[HISS+SOC] Zr3Si3N8 (space group R-3m): calculated direct band gap = 3.235 eV
[DFT-r2SCAN] YScInN3 (space group I4mm), +1.6% equibiaxial strain in (001), other strain components zero: E_strain = 7.831 meV per atom, average in-plane stress (σ_xx + σ_yy)/2 (tensile > 0) = 6.103 GPa
[DFT-PBEsol] Ti6SnSb2 (space group P-62m): C44 = 52.54 GPa, VRH Poisson's ratio = 0.355, aggregate compressional wave velocity V_P = 5.186 km/s, polycrystalline shear wave velocity = 2.456 km/s, Debye temperature from elastic constants = 311.1 K
[r²SCAN+D3(BJ)] Nb2S3Se (space group Pm): ΔE_f = -1.21 eV/atom
[DFT-PBEsol] Ba2MgS3 (space group P-3m1) (remark: without LO-TO splitting): maximum zone-center phonon frequency (no LO-TO splitting) = 290 cm⁻¹
[DFT-PBEsol] CuIn3Sb2Te2 (space group P-4m2), uniaxial strain ∥ [100]: -2% (remark: without LO-TO splitting): maximum zone-center phonon frequency (no LO-TO splitting) = 184 cm⁻¹
[WC] TiNbSi2As2 (space group P4mm): ΔE_f = -0.69 eV/atom
[DFT-r2SCAN] TaZr2TiN4 (space group Pmm2), on the lattice of HfZr2TiN4: average nearest-neighbor distance ⟨d_NN⟩ = 2.221 Å, average of the 6 shortest interatomic distances from the Ta site = 2.206 Å
[DFT (LDA)] Ta3W2Mo (space group Cmm2): V/N = 16.2 Å3/atom
[DFT-HSE06] MgCdSTe (space group R3m): calculated energy band gap = 1.59 eV
[PET-OMAD-S (machine-learned potential)] MgPb3SnS5 (space group R3m), uniaxial strain ∥ [0001]: -2.4% (remark: without LO-TO splitting): maximum zone-center phonon frequency (no LO-TO splitting) = 277 cm⁻¹
[DFT-r2SCAN] CsTlIn2I4 (space group P2/m): V/N = 46.9 Å3/atom
[rMS-RPBEl] TaWSe3Te (space group P3m1): mean density of states in a window of roughly ±0.2 eV centred on E_F = 0.549 states/eV per atom
[DFT-PBEsol] YZn2Ga (space group Amm2) (remark: without LO-TO splitting): maximum zone-center phonon frequency (no LO-TO splitting) = 225 cm⁻¹
[DFT-HSE06] CrNi3S4 (space group P-43m) (remark: without LO-TO splitting): maximum zone-center phonon frequency (no LO-TO splitting) = 489 cm⁻¹
[HSE12s] FeGa2S4 (space group P-42m), on the lattice of FeGa2Se4: calculated energy band gap = 2.33 eV
[SCAN+rVV10] Zr3AlC (space group Pm-3m): ΔE_f = -0.61 eV/atom
[PET-OMat-S (machine-learned potential)] In2PSb (space group Pmc2_1) (remark: without LO-TO splitting): maximum zone-center phonon frequency (no LO-TO splitting) = 289 cm⁻¹
[DFT-HSE06] Cd6Te5Se (space group P31m) (remark: doubtful: it includes the strain energy of another functional's geometry): ΔH_mix relative to CdSe (P63mc) and CdTe (P63mc) = 5.065 meV per atom
[DFT-HSE06] PdSi2P3 (space group Imm2): calculated energy band gap = 0.00 eV
[DFT (LDA)] RhSi2 (space group Fm-3m): V/N = 14.8 Å3/atom
[DFT-HSE06] MgHgSeTe (space group Cm), on the lattice of MnHgSeTe: calculated energy band gap = 0.61 eV
[r²SCAN+SOC] MoIrPt8 (space group P4/m) (remark: doubtful: it includes the strain energy of another functional's geometry): ΔE_f = -0.13 eV/atom
[DFT-r2SCAN] CoPt3O6 (space group Cmmm), at 8 GPa (remark: not the ground state): magnetization M = 0.30 μB/atom
[DFT-PBEsol] TaAu3 (space group P4/nmm): ΔE_f = -0.03 eV/atom
[r²SCAN+SOC] LaCu2GeSi (space group I4mm): mean density of states in a window of roughly ±0.2 eV centred on E_F = 0.276 states/eV per atom
[HSE03] TiMoP (space group Pmmn): calculated energy band gap = 0.00 eV
[DFT-r2SCAN] MgAuZn2 (space group I-4m2): C13 = 84.90 GPa, C33 = 111.0 GPa, C44 = 43.34 GPa, unscreened plasma energy averaged over polarisation directions = 7.589 eV, intraband plasma frequency ω_p (E ∥ ab) = 7.998 eV, ħω_p,c = 6.698 eV
[MS2] Sc2Co2MnFeGe4 (space group C222) (remark: not the ground state): mean density of states in a window of roughly ±0.4 eV centred on E_F = 0.560 states/eV per atom, spin polarization near the Fermi level = 2.22 %, largest atomic spin magnetic moment = 2.766 μ_B
[mBEEF] MgCdS2 (space group P-4m2), -3.6% equibiaxial strain in (001), other strain components zero: E_strain = 28.02 meV per atom, average in-plane stress (σ_xx + σ_yy)/2 (tensile > 0) = -5.187 GPa
[DFT-PBEsol] TaRu3 (space group I4/mmm), lattice fixed to that of WRu3: ρ_ab (phonon-limited, 300 K) = 14.44 μΩ-cm, phonon-limited electrical resistivity ρ_c at 300 K = 13.26 μΩ-cm, EPC constant λ = 0.624, electron mean free path (EMFP) at 300 K = 4.705 nm
[HISS+SOC] BaO (space group P42/mnm): calculated energy band gap = 3.42 eV [measured: BaO (Fm-3m): band gap 3.9 eV]